Computed values

PBE predicts that a (001) slab of manganese selenide (Fm-3m, cubic) (slab thickness = 7.9 Å) (remark: not the ground state; doubtful: it includes the strain energy of another functional's geometry) has a surface energy of 0.2 J/m2.
PBE+D3(BJ) predicts that AgAl (P-6m2, hexagonal) has a density of states within about 0.2 eV of the Fermi level of 0.259 states/eV per atom and a mean Fermi velocity of 9.949 10⁵ m/s.